First-principles data

Formula  Space group  Case  Functional  Result
Cd2Hg2SSeTe2  Cmm2  -  PET-OMAD-S (machine-learned potential)  shear modulus (Hill average) 12.39 GPa; Young's modulus (Hill average) 34.13 GPa; highest zone-centre vibration of the computed cell 246.0 cm⁻¹; energy of mixing from Cd4SSeTe2 and Hg4SSeTe2 in the P-42m structure 3.789 meV/atom; Poisson's ratio (Hill average) 0.377; longitudinal speed of sound in a polycrystal 3.048 km/s
GeSc3Se2  Immm  uniaxially strained by -3% along [100]  HSE12  volume 20.2 Å³/atom